DFT results

Q: What does r2SCAN give for CaLa4N4 (I4/m)?
A: The mean imaginary part of the interband dielectric function from 800 to 2500 nm is 5.4.

Q: What does r2SCAN give for SrLaInO4 (Pca21, #29)?
A: The electric field gradient V_zz at Sr is 6.14 ×10²¹ V/m², the quadrupole asymmetry parameter for strontium is 0.82, the magnitude of the Sr quadrupole coupling constant is 45.3 MHz, the highest ν_NQR(Sr) is 7.12 MHz, the electric field gradient V_zz at La is 14.3 ×10²¹ V/m² and the quadrupole asymmetry parameter for lanthanum is 0.72.